First-principles data

MACE-MPA-0 (machine-learned potential) run on Pd3TeSe5 (P3m1, no. 156) (remark: doubtful: it includes the strain energy of another functional's geometry) finished: heat of formation = -0.28 eV/atom